Computed values

| formula | symmetry | case | method | remark | result |
|---|---|---|---|---|---|
| MgGa₂SeSTe₂ | P1, No. 1 | - | HSE06 | - | calculated band-gap energy 2.52 eV |
| ScRu2CoGa4 | R-3m | (11-20) surface, 10.6 Å film | r²SCAN | - | density of states within about 0.2 eV of the Fermi energy 0.541 states/eV per atom |
| Zr₃PtNi₂Zn₃ | P31m, No. 157 | neutral antisite Zr on the Ni sublattice (Zr_Ni), 27-atom host supercell, chemical potentials taken from the elemental phases | PBEsol | - | E_form 2.71 eV |
| NaGaO₂ | - | (010)-oriented slab, ca. 7 Å thick, outermost sodium exchanged for silver | PBEsol | - | calculated smallest valence-to-conduction band gap at the same k-point 1.467 eV |
| Ti4MnTe4 | I4/m | - | PBEsol | - | V/N 20.3 Å^3/atom |
| Th₂S₂SeH₂ | R3̄m, No. 166 | two-dimensional crystal, 3 layers thick | optB86b-vdW | - | EA 4.65 eV |
| TaMoSe4 | - | neutral Ta-on-Mo antisite in a sheet, 36-atom cell, from the pure elements | PET-OMat-S (machine-learned potential) | - | E_form -0.40 eV |
| ScInAl2N4 | R-3m | O substituting for N (site 1 of 5), 12.5% O | HSE06 | - | calculated widest band gap in the vicinity of the Fermi level 0.311 eV; calculated energy of the lowest unoccupied state relative to the highest occupied state 0.000 eV |
| Ta₂NbGaN | Cmc2₁, No. 36 | - | PBEsol+DMFT | - | calculated band-gap energy 0.00 eV |
| Pb3Sn2Se5 | R-3m | (11-20) surface, 4.3 Å film | r²SCAN | - | mean nearest-neighbour (NN) spacing 2.777 Å; geometric slab thickness excluding atomic radii 2.131 Å; separation of the closest pair of atoms 2.733 Å |
| Zn3S2Te | Imm2 | (010) surface, 11.9 Å film | HSEsol | doubtful: it includes the strain energy of another functional's geometry | surface energy 0.53 J m⁻² |
| PdAgZn₂ | Fm3̄m, No. 225 | - | PBEsol | - | ΔE_f -0.31 eV per atom |
| La₂Co₃NiSi₄ | P4̄m2, No. 115 | neutral missing Co atom (v_Co) (site 3 of 3), 30 atoms per supercell | r²SCAN | - | mean radial displacement of the defect's first coordination shell (positive outward) -0.036 Å; maximum host-atom displacement 0.074 Å |
| Ag₆ZrSnSe₈ | Amm2, No. 38 | - | LDA | doubtful: it includes the strain energy of another functional's geometry | ΔE_mix vs. I4̄2m Ag₃SnSe₄ and I4̄2m Ag₃ZrSe₄ 3.992 meV atom⁻¹ |
| Mn₄GeS₈(001) slab | F4̄3m, No. 216 | slab thickness = 13.9 Å | r2SCAN+rVV10 | - | work function Φ 5.18 eV |
| K₄Cd₂PbSn | Amm2, No. 38 | - | r²SCAN | - | ΔE_f -0.29 eV per atom |
| WRhNi₂ | P4/mmm, No. 123 | - | r²SCAN | - | V/N 12.5 Å^3/atom |
| InAlBSb₃(010) slab | Imm2, No. 44 | slab thickness = 4.2 Å | r²SCAN | - | surface energy 0.44 J m⁻² |
| LiInSi2O6 | C2/c | (001) surface, 5.1 Å film | mBEEF | - | E_vac − E_VBM 6.41 eV |
| Tl₂TcCl₆ | Fm3̄m, No. 225 | - | r²SCAN | - | density of states within about 0.4 eV of the Fermi energy 0.835 states/eV per atom |
| SrFe₂O₆ | P3̄1m, No. 162 | - | MGGAC | - | magnetic moment 0.67 μB per atom |
| Ag₇Cu | I4/mmm, No. 139 | neutral Cu self-interstitial (Cuᵢ), 32 atoms per supercell | HSE06 | - | density of states within about 0.4 eV of the Fermi energy 0.237 states/eV per atom |
| Cd₅ZnS₄Se₂ | Pmm2, No. 25 | Cd-site Hg (Hg_Cd) (next to 2 S and 2 Se), 1 out of 20 | HSE06 | - | energy of substitution 0.99 eV |
| Sc4Ir3Ni | I4/mmm | Fe substituting for Ir (site 1 of 2), 1 in 12 | HSE06 | - | energy of substitution 3.20 eV |